First-principles data

1. MnP-type zirconium monotelluride: isotropic Eliashberg theory in PBEsol Tc (isotropic Migdal–Eliashberg) 0.0 K
2. hexagonal RaAgAu (P63/mmc, #194): isotropic Eliashberg theory in PBEsol Tc (isotropic Migdal–Eliashberg) 0.0 K